| formula | space group | case | theory | remark | result |
|---|---|---|---|---|---|
| a-InGaZnO₄ model prepared by cooling at 270 K/ps | - | O atom (bonded to 2 In and 1 Zn; 3.45 Å from the defect) at an O vacancy holding one H (charge -1; as H on metal; the missing O was bonded to 1 In and 3 Zn; nearest metals In at 1.6 Å, In at 1.8 Å, Zn at 2.0 Å, Zn at 3.6 Å and In at 3.9 Å) | LAK on r2SCAN geometries | such values missed their lab check; a learned potential made the glass; metals trap two of the electrons, and in HSE06 such forms are almost never as stable as charge +1; includes a lasting rearrangement of the glass | nuclear quadrupole coupling constant C_Q of ¹⁷O 3.28 MHz |
| porous low-k organosilicate glass (SiCOH) with two methyl groups per three Si atoms (simulated as Si₂₇C₁₈O₄₅H₅₄) | - | one CO2 molecule, single-cell bottleneck, center-to-nearest-atom distance 2.64 Å in the pristine glass, closest approach 2.75 Å between C and H, evaluated at the transition state | r2SCAN+rVV10 | the glass is a bond-switching model; one of the path's saddles is unconfirmed, so the barrier may be too low; a lower path may be missing | harmonic vibrational frequency of the guest's 7th highest mode with the glass atoms frozen 30 cm⁻¹ |
| elementary step SiHN(CH₃)₂* → N(CH₃)₂* + SiH* over the Si termination of C49-TiSi₂(021) indexed with a < c < b | - | - | RPBE//rev-vdW-DF2 | - | activation energy (E_a) relative to the adsorbed reactant state 0.14 eV |
| amorphous In-Ga-Zn-O (In:Ga:Zn = 1:3:6) | - | O atom (neighbours Zn at 1.91 Å (which has 3 O), Ga at 1.93 Å (4 O), Zn at 1.99 Å (4 O), Zn at 2.17 Å (4 O); 2.67 Å from the defect) at an O vacancy (charge 0; the missing O was bonded to 1 Ga and 3 Zn; nearest metals Zn at 1.5 Å, Ga at 1.5 Å, Zn at 2.0 Å, Zn at 2.3 Å and Zn at 3.4 Å) | r2SCAN ΔSCF | not checked against measurements; a learned potential made the glass | O 1s core-level shift (CLS) from the mean O binding energy in the pristine film 0.12 eV |
| HfO₂:Bi (12.5 cat%) in the monoclinic P21/c phase with compensating V_O on 3.12% of sites | - | zero stress, one Hf₂₈Bi₄O₆₂ special quasirandom structure (SQS) | hybrid DFT (HSE06) | - | average clamped static dielectric constant 19.6; smallest principal component of the clamped static dielectric tensor 16.4; intermediate principal static dielectric constant at constant strain 19.7; largest eigenvalue of the static dielectric tensor at fixed strain 22.8 |
| free-standing fluorite (Fm-3m) CeO₂(100) slab with 6 cation layers | - | 3 H₂O(ads) per side per cell, cell area 29 Å² | r2SCAN+rVV10 | not checked against measurements; some molecules are loosely bound and turn easily; sensitive to the arrangement of H | interlayer separation Δz between cation planes 1 and 2 (plane 1 on the higher-vacuum-level side) 2.713 Å; interlayer separation Δz between cation planes 2 and 3 (plane 1 on the higher-vacuum-level side) 2.713 Å; interlayer separation Δz between cation planes 3 and 4 (plane 1 on the higher-vacuum-level side) 2.713 Å; interlayer separation Δz between cation planes 4 and 5 (plane 1 on the higher-vacuum-level side) 2.713 Å; interlayer separation Δz between cation planes 5 and 6 (plane 1 on the higher-vacuum-level side) 2.713 Å |
| clean W(110) surface | - | reaction [S]* + MoCl5 → Cl* + [S]MoCl4* at a full inhibitor layer of benzenethiol (bound by PhSH → C6H5* + S* + ½ H2; 2.0 per nm²), 10 Pa gas pressure, 1.48 nm² cell | transition-state theory on rev-vdW-DF2//r2SCAN+rVV10 | not checked against measurements; from a constrained structure, not a true saddle; the product can fall back, so it assumes a further step that takes 1 s; with estimated vibrations | lg(r_net / s⁻¹) per site, competing pathways excluded, T = 250 °C 0.5; lg(r_net / s⁻¹) per site, competing pathways excluded, T = 400 °C -1.1; lg(r_net / s⁻¹) per site, competing pathways excluded, T = 550 °C -3.6 |
| conversion of adsorbed Mo(NH₃)Cl₄ to adsorbed Mo(HCl)(NH₂)Cl₃ on Mo/N-terminated β-Mo₂N(001) | - | - | harmonic transition-state theory on rev-vdW-DF2 | this method missed its lab check on barriers | log10 of the forward rate constant in s⁻¹ at 200 °C -0.7; log10 of the forward rate constant in s⁻¹ at 300 °C 1.5; log10 of the forward rate constant in s⁻¹ at 400 °C 3.1; decadic logarithm of the backward rate coefficient in s⁻¹ at 300 °C 10.5 |
| isolated system of one neutral phosphorus atom and one neutral niobium atom | - | lowest state identified, atoms colliding head-on, vs. initial relative kinetic energy | scalar-relativistic ωB97M-V | not checked against measurements | classical turning point at 1000 eV 0.527 Å; classical turning point at 3000 eV 0.3549 Å |
| interstitial O near the interface of amorphous Al2O3 on amorphous InGa3Zn2O8 | - | 6.4 Å into the amorphous InGa3Zn2O8 from interface 2, bonded to 1 O at charge +2, bonded to 1 Ga + 2 In + 1 Zn at charge -2 | hybrid DFT (HSE06) | one site in one model; the defect moves or rebonds away from this site; this method missed its lab check | (0/-2) charge transition level above the VBM of amorphous Al₂O₃ 1.21 eV; trap depth below the conduction band of amorphous Al₂O₃, 0/-2 transition 4.22 eV |
| 2H-WS2 | P63/mmc | Sr on W's site | r2SCAN+rVV10 with HSE06 band edges | a further charge may be stable; a lower state may be missing | lowest stable charge state -2 e |
| V_O+H complex in a-GaZnO with Ga:Zn = 5:1 | - | Fermi level at the CB minimum, reservoirs ½O₂ and ½H₂ | HISS | a learned potential made the glass; not checked against measurements | std. dev. of formation energy over sites, q = +1 0.43 eV; std. dev. of formation energy over sites, q = -1 0.44 eV |